Simulation summary

AuMn3N (space group Pm-3m) was studied in r²SCAN (remark: not the ground state), where its density of states within about 0.2 eV of the Fermi level equals 0.259 states/eV per atom, its spin polarisation near the Fermi level equals -18.58 % and its largest spin moment on one atom equals 3.470 μB. PbNi2Pt (space group I-4m2) (on the lattice of PtNi2Ga) was studied in rMS-RPBEl, where its density of states within about 0.2 eV of the Fermi level equals 0.502 states/eV per atom, its mean Fermi velocity equals 5.038 10⁵ m/s and its largest spin moment on one atom equals 0.000 μB. eta-Sn4Au (space group Ccce) was studied in r²SCAN, where its density of states within about 0.2 eV of the Fermi level equals 0.404 states/eV per atom. Pt4AlTa (space group F-43m) was studied in GGA-PBEsol, where its density of states within about 0.2 eV of the Fermi level equals 0.568 states/eV per atom. Hf3Te2 (space group I4/mmm) (+3% uniaxial strain along [100]) was studied in SCAN+rVV10, where its density of states within about 0.2 eV of the Fermi level equals 0.454 states/eV per atom, its energy relative to the unstrained cell equals 5.863 meV/atom and its uniaxial stress, positive in tension equals 2.835 GPa. Within v2-sregTM, SnHgCu2Se2Te2 (space group Fmm2) (+0.5% uniaxial strain along [010]) is found to have a density of states within about 0.2 eV of the Fermi level of 0.091 states/eV per atom. TaAlGe (space group P4/nmm) was studied in r²SCAN, where its density of states within about 0.2 eV of the Fermi level equals 0.379 states/eV per atom, its Drude plasma energy (mean over directions) equals 4.712 eV, its Drude plasma energy (in the basal plane) equals 5.304 eV, its Drude plasma energy (along c) equals 3.217 eV, its resistivity times mean free path, ρλ (mean over directions) equals 14.04 10⁻¹⁶ Ω m² and its resistivity times mean free path, ρλ (in the basal plane) equals 11.18 10⁻¹⁶ Ω m². Within LDA, HfPd6Cd (space group P4/mmm) (on the lattice of HfPd6In) is found to have a density of states within about 0.2 eV of the Fermi level of 0.696 states/eV per atom.